A sheet of WMoSe4 (+1.6% biaxial strain in its plane) was studied in HSE06@PBE, where its CBM depth below vacuum equals 3.58 eV.

Within GGA-PBE, ZrCr2Nb2N5 (space group Imm2) (remark: not the ground state) is found to have a volumetric mass density of 7.222 g/cm³, a mean NN distance of 2.125 Å, an a of 3.090 Å, a b-axis length of 4.379 Å, a c-axis lattice parameter of 15.33 Å and a mean bond length between the Cr site and its 6 nearest neighbours of 2.128 Å.

lead dihydride (space group No. 136) (at 16 GPa) was studied in PET-MAD-S 1.6 (machine-learned potential) (remark: doubtful: it relaxed to a cell whose proportions differ from the given one's by over 8%), where its lowest zone-centre optic mode frequency (negative when imaginary) equals -502.0 cm⁻¹.

Sc5InN6 (space group C2/m) (-0.8% biaxial strain in the (001) plane) was studied in MACE-MPA-0+D3(BJ) (machine-learned potential), where its atomic volume equals 11.3 A^3/atom.